Simulation summary

orthorhombic Na3AgS2 (Ibam, No. 72), ion: Ag, by: vacancy by the learned potential PET-MAD (on structures that it relaxed and DFT didn't) -> MLIP energy barrier for silver migration via the vacancy mechanism 0.34 eV